Calculated properties

Q: What does DFT-r2SCAN give for TiNiGe (Pnma, #62)?
A: The volume is 14 Å³ per atom.

Q: What does DFT-r2SCAN give for ReRh$_{6}$Ir$_{4}$ (C2/m, #12)?
A: The volume is 14 Å³ per atom.

Task: estimate the optB86b-vdW result for InSnF3 (P-1).
Answer: volume 20 Å³ per atom

Q: What does optB86b-vdW give for Rb$_{2}$Li$_{4}$O$_{3}$ (I4/mmm, #139)?
A: The volume is 13 Å³ per atom.